Calculated properties

compound, space group, system, method, remark, result, experiment
Ag1 C2 Zn1 Zr1, I4̄m2, -, MACE-MPA-0 (machine-learned potential), without LO-TO splitting, highest zone-center phonon frequency 476 cm-1, -
Al1 B1 In2 N4, I4̄, -1% (001) biaxial strain, HSE06 hybrid DFT, -, theoretical band gap 2.62 eV, -
ordered InGa₀.₅Al₀.₅Se₃, R3, "uniaxially strained by +2.25% along [0001], zero transverse strain", DFT (PBEsol), doubtful, density of states within about 0.2 eV of the Fermi level 0.016 states/eV per atom, -
ordered Nb₀.₅Ta₀.₅Ti₃Si₄, Pmm2, -, r2SCAN meta-GGA, -, density 5.511 g/cm³; mean distance to the nearest neighbour 2.596 Å; lattice constant a 3.577 Å; lattice constant b 7.563 Å; lattice constant c 8.752 Å; mean distance from the Nb site to its 12 nearest neighbours 2.794 Å, -
ordered In₀.₈₇₅Al₀.₁₂₅N, Pm, -0.5% (001) biaxial strain, PET-OMAD-S (machine-learned potential), -, volume 14.7 Å³/atom, -
ordered Hf₀.₅Ti₀.₅O₂, R3̄m, -, DFT-LDA, -, theoretical band gap 1.46 eV, "Hf0.5Ti0.5O2 (orthorhombic, Pbcn): optical gap 3.42 eV (film, annealed, indirect allowed transition, XPS Hf:Ti 0.38:0.62, optical absorption)"
Ge2Sb2Se2Te3, Cm, +3% biaxial strain in the (001) plane, DFT (PBE), doubtful: the gap is so narrow that the bands may be crossed or inverted, theoretical band gap 0.07 eV, -
Al1 Ga1 N1 P1, P3m1, -, DFT-LDA, without LO-TO splitting, highest zone-center phonon frequency 556 cm-1, -
HfS₃ (hafnium trisulphide), P2₁/m, +1.5% (001) biaxial strain, PBE+D3(BJ), without LO-TO splitting, highest zone-center phonon frequency 511 cm-1, "unstrained HfS3 (P21/m): highest zone-centre phonon 525 cm⁻¹ (Bu diatomic S-S stretch, infrared transmission)"
B5 C1 La1, P4mm, -, MACE-MPA-0 (machine-learned potential), -, shear modulus (Hill average) 109.6 GPa; Young's modulus (Hill average) 280.7 GPa; elastic constant C11 441.6 GPa; elastic constant C12 102.9 GPa; elastic constant C13 88.65 GPa; elastic constant C33 477.6 GPa, -
CsRbCd2F6, Fm-3m, "+2% uniaxial strain along [111], other dimensions held", mBJ, doubtful, hole mass (harmonic mean over directions) 1.311 m_e, -
PVO3, P4mm, at 5 GPa, DFT (PBEsol), -, density of states within about 0.2 eV of the Fermi level 0.393 states/eV per atom; spin polarisation near the Fermi level 44.46 %; largest spin moment on one atom 1.118 μB, -